Formula & Space group & Method & Effective mass of electrons [m₀] \\
\hline
GaAlB2N4 & Pm & DFT (PBEsol) & 0.79 \\